Computed values

Task: estimate the r²SCAN+rVV10 result for the reaction La-O + HCl → La-Cl + H-O of one molecule with one La-O bond in glassy La2O3 (breaking one 2.33 Å bond, chosen for its low saddle-point energy, between an attacked La with 5 O ligands and a leaving O linking 3 La at 104° and 141° to the bond) (remark: a learned potential made the glass).
Answer: calculated gamma-point energy gap of the simulation cell before exposure to the molecule 3.56 eV

Q: What does PBE0-D3(BJ) on r²SCAN+rVV10 geometries give for the reaction Nb-O + H2S → Nb-SH + H-O of one molecule with one Nb-O bond in glassy Nb2O5 (for one 2.01 Å Nb–O bond chosen for its low-energy transition state, attacked Nb coordinated by 5 O, leaving O by 2 Nb, Nb–O–Nb angle 151°) (remark: a learned potential made the glass)?
A: The calculated gamma-point energy gap of the simulation cell before exposure to the molecule is 5.09 eV and the calculated Eg (supercell, Γ, pre-reaction complex) is 4.96 eV.

Task: estimate the PBE0-D3(BJ) on r²SCAN+rVV10 geometries result for the reaction W-O + H2O → W-OH + H-O of one molecule with one W-O bond in glassy WO3 (scission of a representative 1.83 Å bond, with 6 O around the attacked tungsten and 2 W subtending 112° at the leaving oxygen) (remark: a learned potential made the glass; its cells are open ones, with large voids; the attacked bond doesn't fully break).
Answer: calculated transition-state band gap at Γ 4.07 eV and calculated cell bandgap at the Γ point after the reaction 4.19 eV

Q: What does r²SCAN+rVV10 give for the reaction Si-O + HBr → Si-Br + H-O of one molecule with one Si-O bond in glassy Hf2Si2O5N2 (at one 1.6 Å bond picked for a low transition state and for a low product, with the attacked Si bonded to 3 O and 1 N, and the leaving O to 1 Si and 1 Hf at an angle of 137° to the bond) (remark: a learned potential made the glass)?
A: The calculated gamma-point energy gap of the simulation cell before exposure to the molecule is 3.23 eV and the calculated Eg (supercell, Γ, pre-reaction complex) is 3.25 eV.